Simulation summary

Holes in PbFCl-type CaHCl [P4/nmm] was studied in HSE06+SOC, where its peak τ-scaled power factor σS²/τ at 300 K equals 11 ×10¹⁰ W/(m K² s), its peak τ-scaled power factor σS²/τ at 600 K equals 21 ×10¹⁰ W/(m K² s) and its peak τ-scaled power factor σS²/τ at 900 K equals 29 ×10¹⁰ W/(m K² s).
Holes in GeB3 [Imma] was studied in HSE06+SOC, where its peak τ-scaled power factor σS²/τ at 300 K equals 22 ×10¹⁰ W/(m K² s), its peak τ-scaled power factor σS²/τ at 600 K equals 44 ×10¹⁰ W/(m K² s) and its peak τ-scaled power factor σS²/τ at 900 K equals 54 ×10¹⁰ W/(m K² s).
Electron transport in Ca3SnTe4 [#123] was studied in r2SCAN+SOC (remark: The undoped crystal's own electrons and holes change the coefficient by 10 μV/K or more up to 10¹⁸ per cm³ at 900 K, and the second set's often at heavier doping and lower temperature too. Those values hang on the gap, and on giving electrons and holes the same relaxation time. r2SCAN usually makes a gap too narrow. HSE06 gives these bands a gap of 0.86 eV), where its peak τ-scaled power factor σS²/τ at 300 K equals 15 ×10¹⁰ W/(m K² s), its peak τ-scaled power factor σS²/τ at 600 K equals 44 ×10¹⁰ W/(m K² s) and its peak τ-scaled power factor σS²/τ at 900 K equals 78 ×10¹⁰ W/(m K² s).
Electron transport in BaAu2SnS4 [#23] was studied in r2SCAN+SOC (remark: The undoped crystal's own electrons and holes change the coefficient by 10 μV/K or more up to 10¹⁸ per cm³ at 900 K, and the second set's often at heavier doping and lower temperature too. Those values hang on the gap, and on giving electrons and holes the same relaxation time. r2SCAN usually makes a gap too narrow. HSE06 gives these bands a gap of 1.46 eV), where its peak τ-scaled power factor σS²/τ at 300 K under the constraint abs(S) ≥ 100 μV K⁻¹ equals 2.6 ×10¹⁰ W/(m K² s) and its peak τ-scaled power factor σS²/τ at 600 K under the constraint abs(S) ≥ 100 μV K⁻¹ equals 6.7 ×10¹⁰ W/(m K² s).